Simulation summary

Q: What does r2SCAN+U give for Li2Mn5O11 (space group C2/m, #12)?
A: The magnetic moment is 0.00 Bohr magnetons per atom.

Q: What does r2SCAN give for AuNa5Sb2 (space group R-3m, #166)?
A: The magnetic moment is 0.00 Bohr magnetons per atom.

Q: What does r2SCAN give for B2KO6P (space group Cc, #9)?
A: The magnetic moment is 0.00 Bohr magnetons per atom.

Q: What does r2SCAN+D4 give for H4IOP (space group Cm, #8)?
A: The magnetic moment is 0.00 Bohr magnetons per atom.